DFT results

Within DFT (PBEsol), cesium silver bismuth chloride double perovskite (Fm-3m) is found to have a K0 of 30 GPa.
MgZn3Se2Te2 (P3m1) was studied in vdW-DF2, where its K0 equals 38 GPa.